First-principles data

At the PBE level, RbGeBr2I (space group P4/mmm, No. 123) (under 8 GPa) shows a lattice constant a of 5.166 angstrom, a c of 5.490 angstrom, a mass density of 5.040 g/cc, a mean nearest-neighbour (NN) spacing of 2.830 angstrom, a shortest Br–X distance (X in the first shell) of 2.583 angstrom and a maximum distance from Br to its first-shell neighbors of 2.583 angstrom. At the PBEsol level, ordered Al0.5In0.5N (space group R-3m, No. 166) shows a mass density of 6.762 g/cc, a mean nearest-neighbour (NN) spacing of 2.139 angstrom, a lattice constant a of 3.076 angstrom, a c of 15.27 angstrom and an average nearest-neighbor distance at the 6-coordinate Al site of 2.090 angstrom. According to PBE, Hf3GeO8 (space group Pmm2, No. 25) has a volume of 11.2 Å³ per atom. According to mBJ, NaAg2SbS4 (space group I-42m, No. 121) (under 6 GPa) has a theoretical bandgap energy of 0.16 eV. At the r2SCAN+rVV10 level, MgMnTe2 (magnesium manganese telluride) (space group P-4m2, No. 115) shows a volume of 32.1 Å³ per atom. At the PET-OMat-S (machine-learned potential) level, MoVN2 (molybdenum vanadium nitride) (space group Pmm2, No. 25) shows a wavenumber of the lowest-lying optical phonon at the Brillouin zone centre (negative if imaginary) of 224.1 cm⁻¹. According to PBEsol, a sheet of Sn2S3Se (on the lattice of W2S3Se) has a mean nearest-neighbour (NN) spacing of 2.492 angstrom, a distance between the outermost atomic planes of 6.152 angstrom and an average nearest-neighbor distance at the 6-coordinate Sn site of 2.600 angstrom. At the LDA level, cubic SrVO3 ((110)-plane biaxial strain: -1.5%) shows a theoretical bandgap energy of 0.00 eV. At the revPBE level, Al3PAs2 (space group Imm2, No. 44) (constrained to the Ga3PAs2 lattice) (remark: doubtful) shows a conduction-band effective mass of 0.32 m₀. At the PBEsol level, ordered Sn0.5Si0.5C (space group P3m1, No. 156) shows a volume of 13.1 Å³ per atom. According to LDA, VWSe2Te2 (space group P-6m2, No. 187) has a largest atomic spin magnetic moment of 0.553 μ_B. According to PBE+U, Be2MnV2O6 (beryllium manganese vanadium oxide) (space group Pnnm, No. 58) has a largest atomic spin magnetic moment of 4.590 μ_B.